First-principles data

Compound, Symmetry, System, Method, Result
Mg2CdZn2S5, I-4m2, "+3% equibiaxial strain in (001), other strain components zero", HSE06, calculated smallest direct gap 3.145 eV
Ga2Al2PSb3, P3m1, on the lattice of Ga2Al2PAs3, r2SCAN, calculated band gap 0.15 eV